{"formula": "CaNiCu", "sg": "Cm", "xc": "DFT-r2SCAN", "calculated electronic band gap [eV]": 0.00}